Simulation summary

formula	symmetry	system	theory	work function [eV]
TaWSe4	C2/m	two-dimensional (2D) nanosheet, layer number N = 1	LDA	5.59